- α-quartz SiO2, sulfur substituting for oxygen, total magnetization (μB): 1 for q = +1, 0 for q = 0: DFT-HSE06 (remark: such values missed their lab check) emission width at 0 K (electron capture at charge +1) 0.65 eV
- Si, nickel substitutional, total magnetization (μB): 1 for q = -1, 2 for q = -2: DD-r2SCAN (remark: the spin is unsure; such values missed their lab check) emission width at 0 K (hole capture at charge -2) 0.12 eV